First-principles data

TlCaSr in Pnma by r²SCAN → V/N 35.9 Å³/atom